zinc-blende ZnSe (F-43m) by SOGGA → birefringence Δn (ne − no) 0.000
HfSn2SiO8 (I-4m2, No. 119) by PBEsol (remark: doubtful) → birefringence Δn (ne − no) 0.096
MoO3 (P63, No. 173) by PBEsol (remark: doubtful: two programs disagree under PBEsol) → birefringence Δn (ne − no) -0.052
ZnGaPS (R3m, No. 160) by r2SCAN → birefringence Δn (ne − no) -0.057
YAgSe2 (P3m1, No. 156) by r2SCAN (remark: doubtful: two programs disagree under PBEsol) → birefringence Δn (ne − no) -0.035
Ca2Zn2OSe2F2 (I4/mmm, No. 139) by r2SCAN (remark: doubtful: two programs disagree under PBEsol) → birefringence Δn (ne − no) -0.202
LiLa2CuO2Se2 (P-4m2, No. 115), using the LiLa2CuO2S2 cell parameters by PBEsol (remark: doubtful: two programs disagree under PBEsol) → birefringence Δn (ne − no) -0.143
GaAl4N5 (I-4, No. 82) by PBEsol → birefringence Δn (ne − no) -0.002
SnSi5C6 (P3m1) by PBEsol → birefringence Δn (ne − no) 0.087
As2O3 (P31c, No. 159), under 10 GPa by PBEsol (remark: doubtful: two programs disagree under PBEsol) → birefringence Δn (ne − no) 0.157; vs expt.: As2O3 (claudetite, P21/c) at ambient pressure: size of the birefringence = 0.14 (greatest minus least index)
Ba2AlAsO6 (Fm-3m) by AM05 → birefringence Δn (ne − no) 0.000
Mg2Sc3AlO8 (R-3m) by PBEsol → birefringence Δn (ne − no) -0.064
MgZn4S5 (I-4m2) by PBEsol → birefringence Δn (ne − no) -0.027
Al6AsN5 (P31m, No. 157) by PBEsol → birefringence Δn (ne − no) 0.092
BaAcGaO4 (I4mm, No. 107) by r2SCAN (remark: doubtful) → birefringence Δn (ne − no) 0.025
RbAgTiF6 (P312) by PBEsol (remark: doubtful: two programs disagree under PBEsol) → birefringence Δn (ne − no) -0.123